Simulation summary

compound	system	method	remark	result
bare Mo2N(001) in its β phase	ordered monolayer of the carboxylic acid C9H18O2 (R-COOH → RCOO* + ½ H2, R = octyl), surface density 3.69 molecules per nm², 2 in each cell	optB88-vdW on rev-vdW-DF2 geometries	not checked against measurements; r2SCAN+rVV10's magnetism here may be an artefact; noisy by about 0.05 eV	substrate workfunction (WF) before SAM deposition 4.15 eV
amorphous InGaZnO4 of low density (4.75 g/cm³)	Zn atom (bonded to 4 O; 3.59 Å from the defect) at two interstitial H from a split H2 (charge 0; as one H on metal and a hydroxyl; the metals nearest to either H are Zn at 1.9 Å, In at 1.9 Å, Ga at 2.4 Å, In at 2.5 Å and Zn at 3.2 Å)	HSE06 on r2SCAN geometries	such values missed their lab check; a learned potential made the glass	⁶⁷Zn quadrupolar coupling constant C_Q -18.1 MHz
hydroxylated (0001) slab of hexagonal La2O3 (OH coverage: 10.0 nm⁻²)	C atom (in CHO2; bonded to H and 2 O) of the adsorbed product of the step OH* + HCOOH → O2CH* + H2O, coverage 0.83 × 10¹⁴ cm⁻²	PBEsol ΔSCF on r2SCAN+rVV10 geometries	its lab check passed, but had no case like this; one of several forms of this termination; the surface is metastable, as it has a lower form; the product may have lower forms; a little less sure, as it converged slowly	binding energy Eb of the carbon 1s level with respect to the vacuum level of the surface without adsorbates (calibrated to one measured line) 292.46 eV
the aqueous cleavage of the Ti-N bond of Ti(OH)3-NHTi(OH)3 (a cluster model of the oxidised surface of a nitride of Ti) by H3PO4	3 further explicit waters, etchant at 1 mol/L, a path on which the metal first binds the new group	B3LYP-D4/C-PCM	this method missed its lab check; rough, as its top isn't a saddle; the metal has fewer neighbors than in many solids, so may react far more easily than its film; the metal may hold too few waters; ωB97M-V's barriers on metals are below measured ones; forms with a further bridge, which can be much lower, were left out	free energy difference at 25 °C between the two points that fix the ωB97M-V barrier (upper minus lower) 35.1 kJ/mol
clean Co(0001)	Al atom (in CH3Al; bonded to C, and to 3 Co of the surface) of reacted AlMeCl2 (split into CH3Al (on Co) and 2 × Cl (on Co)), coverage 1.19 × 10¹⁴ cm⁻²	r2SCAN ΔSCF on r2SCAN+rVV10 geometries	its lab check passed, but had no case like this; its calibration, in a metal, may not carry over; other products may be lower	Al 2p3/2 binding energy (referenced to the Fermi level, calibrated to one measured line) 72.50 eV
sphalerite (zinc sulfide)	phosphorus incorporated on the sulfur sublattice, charge +3, C1 symmetry, local vibrational mode: the 2nd highest of 4 found about its light atoms, mainly a stretch of S-P	r2SCAN	the defect has a further local mode, which wasn't calculated; the cell may be too small	harmonic frequency shift Δω for ³⁴S substituting for one ³²S at a distance of 2.19 Å from the defect's phosphorus -5.1 cm^-1
α-cristobalite SiO2(101) with single silanols (one OH per surface Si) at 4.9 per nm²	reaction O-H* + Ni(iPr-amd)2 → O-Ni(iPr-amd)* + HiPr-amd (first ligand exchange; iPr-amd = N,N'-diisopropylacetamidinato), 1.63 nm² surface cell	RPBE//r2SCAN+rVV10	not checked against measurements	binding energy before reaction (negative if bound) 0.22 eV; energy of the separated products relative to the separated reactants 0.02 eV; energy change from the separated reactants to the separated products, at the energetically preferred site found 0.11 eV
antipolar orthorhombic Pbca Hf0.5Zr0.5O2	on a (101) polar-phase template at 0% epitaxial strain, in its own energetically favored orientation, one Hf16Zr16O64 quasirandom configuration	r2SCAN+rVV10	not checked against measurements	energy referenced to the polar Pca21 film -15.7 meV per formula unit